Simulation summary

## reaction SiF₃I* → SiF₃* + I* on Ru/Si-terminated CsCl-type RuSi(110)
optB88-vdW//rev-vdW-DF2 results
remark: the same calculation in rev-vdW-DF2 missed its lab check
activation barrier from the adsorbed reactant: 0.29 eV
energy of the transition state relative to the gas-phase reactant: -0.28 eV

## H abstraction from adsorbed AlH₃(N(CH₃)₃), giving AlH₂(N(CH₃)₃)* + H*, on Al/Ir-terminated IrAl(110)
optB88-vdW//rev-vdW-DF2 results
remark: the same calculation in rev-vdW-DF2 missed its lab check; it probably has a faster way to split
activation barrier from the adsorbed reactant: 0.18 eV
energy of the transition state relative to the gas-phase reactant: -3.31 eV

## the reaction OH* → H* + O* on Al/Rh-terminated RhAl(110)
rev-vdW-DF2 results
remark: this method missed its lab check
activation barrier from the adsorbed reactant: 0.84 eV

## HCO* → CO* + H* on Ru(101̄1)
r2SCAN+rVV10//rev-vdW-DF2 results
remark: the same calculation in rev-vdW-DF2 missed its lab check
activation barrier from the adsorbed reactant: 0.48 eV

## H atom transfer from adsorbed CH₃CH to the Si-terminated CoSi₂(111) surface, leaving CH₂CH*
optB88-vdW//rev-vdW-DF2 results
remark: the same calculation in rev-vdW-DF2 missed its lab check
activation barrier from the adsorbed reactant: 1.16 eV

## CH₃I(a) → CH₃(a) + I(a) on the Si-terminated (112) face of the tetragonal polymorph of MoSi₂
r2SCAN+rVV10//rev-vdW-DF2 results
remark: the same calculation in rev-vdW-DF2 missed its lab check
activation barrier from the adsorbed reactant: 0.55 eV
energy of the transition state relative to the gas-phase reactant: -0.03 eV

## reaction iPr-dad* → CH3CH(CH3)NCHCNCH(CH3)CH3* + H* on Co/Si-terminated CoSi(100), iPr-dad: 1,4-diisopropyl-1,4-diazabutadiene
optB88-vdW//rev-vdW-DF2 results
remark: the same calculation in rev-vdW-DF2 missed its lab check
activation barrier from the adsorbed reactant: 0.52 eV
energy of the transition state relative to the gas-phase reactant: -2.22 eV

## Cu(111): AlH₂(N(CH₃)₃)* -> AlH(N(CH₃)₃)* + H*
rev-vdW-DF2 results
remark: this method missed its lab check
activation barrier from the adsorbed reactant: 0.13 eV

## N₂O* → NO* + N* on Ni(111)
r2SCAN+rVV10//rev-vdW-DF2 results
remark: the same calculation in rev-vdW-DF2 missed its lab check
activation barrier from the adsorbed reactant: 0.63 eV
energy of the transition state relative to the gas-phase reactant: -0.33 eV

## reaction Ni(Me-amd)2* → Ni(CH3NC(CH2)NCH3)(Me-amd)* + H* on Si-terminated NiSi2(111), Me-amd: N,N'-dimethylacetamidinate
rev-vdW-DF2 results
remark: this method missed its lab check
activation barrier from the adsorbed reactant: 0.96 eV
energy of the transition state relative to the gas-phase reactant: -3.01 eV

## CCHCHCHC* → CHCHC* + CHC* on Si-terminated TaSi₂(101̄2)
optB88-vdW//rev-vdW-DF2 results
remark: the same calculation in rev-vdW-DF2 missed its lab check; the surface itself rearranges
activation barrier from the adsorbed reactant: 0.84 eV

## Al(C₂H₅)₃I(ads) → Al(C₂H₅)₃(ads) + I(ads) on Al-terminated θ-phase CuAl₂(001)
RPBE//rev-vdW-DF2 results
remark: only an estimate, as no saddle converged
activation barrier from the adsorbed reactant: 0.35 eV